DFT results

We ran r²SCAN on a neutral Ni-on-In antisite defect in YNi2In (space group P63/mmc, hexagonal) (supercell of 32 atoms) and found that its D(E) averaged from about 0.4 eV below to about 0.4 eV above E_F is 0.660 states/eV per atom.
When AlGeO3 (space group P-31m, trigonal) is calculated with r²SCAN, the E_f is -2.46 eV/atom.
We ran GGA-PBEsol on a neutral vacancy on the Ba sublattice (6-fold site) in Ba4BiI5 (space group Immm, orthorhombic) (supercell of 30 atoms) and found that its total magnetization of the cell is 2 μ_B and its max. atomic spin moment m_s is 0.502 μ_B.
When Li substituting for Ni in NiCu2Al2 (space group R-3m) (1 in 7) is calculated with r2SCAN+rVV10, the D(E) averaged from about 0.4 eV below to about 0.4 eV above E_F is 0.499 states/eV per atom.